r2SCAN+rVV10 run on Mn3NP in Cmcm, spin-unpolarized finished: volume = 10 Å³ per atom